DFT-LDA run on cubic chromium (space group Im-3m, #229), (001) plane strained biaxially by -1% finished: density of states within about 0.2 eV of the Fermi level = 0.675 states/eV per atom, mean Fermi velocity = 5.600 10⁵ m/s, energy relative to the unstrained cell = 4.402 meV/atom, mean in-plane stress, positive in tension = -6.569 GPa
optB86b-vdW run on monoclinic Nb2PdTe4 (space group C2/m, #12) finished: density of states within about 0.2 eV of the Fermi level = 0.576 states/eV per atom
DFT (PBEsol) run on CdCuZn2O4 (space group P2/m), at 8 GPa finished: density of states within about 0.2 eV of the Fermi level = 0.452 states/eV per atom
DFT (PBEsol) run on L12 TiPd3, (111) plane strained biaxially by +2.4% (remark: doubtful: the average over energy may be far from the value at the Fermi level itself, and can even change the other way) finished: density of states within about 0.2 eV of the Fermi level = 0.626 states/eV per atom, mean Fermi velocity = 1.995 10⁵ m/s
DFT (r2SCAN) run on cubic HfFeHg4 (space group F-43m, #216) finished: density of states within about 0.2 eV of the Fermi level = 0.476 states/eV per atom, spin polarisation near the Fermi level = -6.89 %, largest spin moment on one atom = 3.166 μB
MS2 run on tetragonal Co4Ga3Sn (space group P4/mmm, #123), uniaxial strain ∥ [100]: -0.75% finished: density of states within about 0.2 eV of the Fermi level = 0.439 states/eV per atom
DFT (r2SCAN) run on tetragonal Ba2Mg4GaSn3 (space group P-4m2, #115), uniaxial strain ∥ [001]: +1% finished: density of states within about 0.2 eV of the Fermi level = 0.348 states/eV per atom, energy relative to the unstrained cell = 0.324 meV/atom, uniaxial stress, positive in tension = 0.570 GPa
DFT (r2SCAN) run on hexagonal Ba4Pt2AuZn (space group P-6m2, #187), (11-20) plane strained biaxially by +2.4% finished: density of states within about 0.2 eV of the Fermi level = 0.691 states/eV per atom, energy relative to the unstrained cell = 3.045 meV/atom, mean in-plane stress, positive in tension = 0.547 GPa
revTPSS run on hexagonal ScAuSn (space group P-62m, #189) finished: density of states within about 0.2 eV of the Fermi level = 0.552 states/eV per atom
r2SCAN-L run on cubic RhFe7 (space group Fm-3m, #225), using the RhNi7 cell parameters finished: density of states within about 0.2 eV of the Fermi level = 1.283 states/eV per atom, spin polarisation near the Fermi level = -26.58 %, largest spin moment on one atom = 2.654 μB
hybrid DFT (HSE06) run on Au4Ag2Cd3 (space group C2/m) (remark: doubtful) finished: density of states within about 0.2 eV of the Fermi level = 0.240 states/eV per atom
DFT (r2SCAN) run on W3Mo2Ru3 (space group Pm), at 15 GPa finished: density of states within about 0.2 eV of the Fermi level = 0.905 states/eV per atom
DFT-LDA run on cubic PuGe3 (space group Pm-3m, #221) (remark: not the ground state; doubtful) finished: density of states within about 0.2 eV of the Fermi level = 1.632 states/eV per atom
r2SCAN+D3(BJ) run on trigonal SnMo2S3Se3 (space group P3m1, #156) finished: density of states within about 0.2 eV of the Fermi level = 0.134 states/eV per atom
WC run on CoAgRu6 (space group P2/m) finished: density of states within about 0.2 eV of the Fermi level = 1.106 states/eV per atom, spin polarisation near the Fermi level = -16.46 %, largest spin moment on one atom = 1.458 μB
hybrid DFT (HSE06) run on tetragonal Mg4In3Sn (space group P4/mmm, #123), using the Mg4In3Ga cell parameters (remark: doubtful) finished: density of states within about 0.2 eV of the Fermi level = 0.313 states/eV per atom